- baddeleyite (zirconium dioxide), point defect Ni(Zr), charge +1, spin 1/2, about C1 symmetry, nucleus: O with 3 Zr at 2.05 to 2.19 Å, 2.83 Å from the atom with the most spin: HSE06 hybrid DFT (remark: a lower, rearranged state exists) isotropic ¹⁷O HFCC -5.69 MHz, anisotropic ¹⁷O hyperfine coupling constant b (A∥ = a + 2b) -4.94 MHz, ¹⁷O NQCC 1.03 MHz, quadrupolar asymmetry parameter η_Q 0.81, N↑ − N↓ in the atom's Voronoi cell 0.026 electrons, l = 0 projected spin population in the atom's PAW sphere 0.001 electrons
- alpha-aluminum oxide (R-3c, No. 167), point defect Hg(Al), charge 0, spin 1/2, about C1 symmetry, nucleus: O with 3 Al at 1.83 to 1.96 Å and 1 Hg at 2.28 Å, 2.69 Å from the atom with the most spin: HSE06 hybrid DFT isotropic ¹⁷O HFCC -13.6 MHz, anisotropic ¹⁷O hyperfine coupling constant b (A∥ = a + 2b) -14.5 MHz, ¹⁷O NQCC 1.90 MHz, quadrupolar asymmetry parameter η_Q 0.71, N↑ − N↓ in the atom's Voronoi cell 0.081 electrons, l = 0 projected spin population in the atom's PAW sphere 0.002 electrons
- HfO2 (Pca21), Si on Hf's site next to Ti on Hf's site, charge -3, spin 3/2, about C1 symmetry, nucleus: O with 3 Hf at 2.07 to 2.18 Å, 4.56 Å from the atom with the most spin: r²SCAN on HSE06 geometries (remark: a state with opposed spins is lower; the ground state is unsure; the electron may be partly the host's own; in a test radical the isotropic part was over 25% off the all-electron value) isotropic ¹⁷O HFCC -8.47 MHz, anisotropic ¹⁷O hyperfine coupling constant b (A∥ = a + 2b) -1.06 MHz